Simulation summary

PBEsol run on CaH3Li (Pm-3m) finished: hole effective mass (harmonic mean over directions) = 0.254 mₑ, polycrystalline shear modulus in the Voigt-Reuss-Hill approximation = 56.68 GPa, VRH Young's modulus = 123.9 GPa, elastic constant C11 = 137.5 GPa, elastic constant C12 = 7.26 GPa, elastic constant C44 = 51.65 GPa
HSE06 run on K3NaNb4O12 (Im-3m) (remark: doubtful) finished: hole effective mass (harmonic mean over directions) = 1.410 mₑ
GLLB-SC run on Mg2Se5TeZn4 (Cm) finished: hole effective mass (harmonic mean over directions) = 0.394 mₑ
mBJ run on Al3As3BiIn (Amm2) finished: hole effective mass (harmonic mean over directions) = 0.199 mₑ
rVV10 run on C14H24Si2 (C2/m), pressure: 1.5 GPa (remark: doubtful) finished: hole effective mass (harmonic mean over directions) = 2.285 mₑ
mBJ run on RbGaTe2 (Ama2) (remark: doubtful) finished: hole effective mass (harmonic mean over directions) = 1.046 mₑ
vdW-DF2 run on O8SiZr3 (I-42m) finished: hole effective mass (harmonic mean over directions) = 2.426 mₑ
r²SCAN run on Cd2S3Se3Zn4 (P3m1) finished: hole effective mass (harmonic mean over directions) = 0.432 mₑ
r²SCAN run on Cs2ScSe4Y (P-3m1) finished: hole effective mass (harmonic mean over directions) = 0.570 mₑ, polycrystalline shear modulus in the Voigt-Reuss-Hill approximation = 23.87 GPa, VRH Young's modulus = 59.72 GPa, elastic constant C11 = 69.64 GPa, elastic constant C12 = 24.59 GPa
LAK run on bismuth orthoniobate (Cmc21), uniaxial strain ∥ [010]: -2% finished: hole effective mass (harmonic mean over directions) = 1.526 mₑ
PBEsol run on OsTlBr6 (R-3m) finished: hole effective mass (harmonic mean over directions) = 1.187 mₑ, maximum local spin moment = 1.605 μB
PBEsol run on lithium hydrogen sulfide (Pmc21) finished: hole effective mass (harmonic mean over directions) = 0.917 mₑ
r²SCAN run on Li2MnSe4Si (I-42m), biaxial ε_∥ = +0.75%, (001) plane (remark: doubtful) finished: hole effective mass (harmonic mean over directions) = 1.493 mₑ
r²SCAN run on Pb8SSe7 (P-6m2) finished: hole effective mass (harmonic mean over directions) = 0.266 mₑ
PBEsol run on Ba3CaHf2S8 (P-3m1) finished: hole effective mass (harmonic mean over directions) = 0.803 mₑ
rVV10 run on C7H11NO5 (P-1), uniaxial [010] strain of +2%, laterally clamped (remark: doubtful) finished: hole effective mass (harmonic mean over directions) = 7.376 mₑ
MS1 run on AsBePRb4 (P1) (remark: doubtful) finished: hole effective mass (harmonic mean over directions) = 2.079 mₑ
PBEsol run on Cs3HO4S (P-43m) finished: hole effective mass (harmonic mean over directions) = 0.502 mₑ, polycrystalline shear modulus in the Voigt-Reuss-Hill approximation = 11.44 GPa, VRH Young's modulus = 29.16 GPa, elastic constant C11 = 38.28 GPa, elastic constant C12 = 13.24 GPa
TPSS run on Ge4S3SnTe2 (R3m), (0001)-plane biaxial strain: +2.4%, cell clamped out of plane finished: hole effective mass (harmonic mean over directions) = 0.494 mₑ
PBEsol+D3 run on CdI3Li (C2/m) (remark: doubtful) finished: hole effective mass (harmonic mean over directions) = 0.814 mₑ
SCC-DFTB+LJ (tight binding) run on C34H22S4 (C2/m) (remark: doubtful: the cell may not be fully relaxed) finished: hole effective mass (harmonic mean over directions) = 4.333 mₑ
TM run on thallium(I) hexafluoroantimonate (R-3) finished: hole effective mass (harmonic mean over directions) = 3.966 mₑ
MS2 run on Cl6GaInMn (P312) finished: hole effective mass (harmonic mean over directions) = 0.943 mₑ, maximum local spin moment = 4.391 μB
PBEsol run on AlAsInP (Pmm2), pressure: 6 GPa finished: hole effective mass (harmonic mean over directions) = 0.217 mₑ
PBEsol run on Al4O12Ti2Zr (R-3), uniaxial [11-20] strain of +3%, laterally clamped (remark: doubtful) finished: hole effective mass (harmonic mean over directions) = 1.388 mₑ
r2SCAN+rVV10 run on N9P (R-3) finished: hole effective mass (harmonic mean over directions) = 4.472 mₑ
PBEsol run on AgF6RbSi (P312) (remark: doubtful) finished: hole effective mass (harmonic mean over directions) = 8.199 mₑ, isotropic Poisson ratio (VRH) = 0.359, polycrystalline transverse sound velocity = 1.524 km/s, Debye characteristic temperature from elastic data = 197.9 K
r2SCAN+rVV10 run on C5H8Te3 (C2/c) finished: hole effective mass (harmonic mean over directions) = 1.217 mₑ
HSE06+D3 run on C14H12N2O4 (P-1), +1.6% biaxial strain in the (001) plane, other dimensions held (remark: doubtful) finished: hole effective mass (harmonic mean over directions) = 6.207 mₑ
r2SCAN+rVV10 run on HfMgO6Pb2 (F-43m) (remark: doubtful) finished: hole effective mass (harmonic mean over directions) = 1.639 mₑ
r²SCAN run on Mg6SSe2Te3 (Pm) finished: hole effective mass (harmonic mean over directions) = 0.699 mₑ
r²SCAN run on Hg3Mg2S7Zn2 (R3m) finished: hole effective mass (harmonic mean over directions) = 0.418 mₑ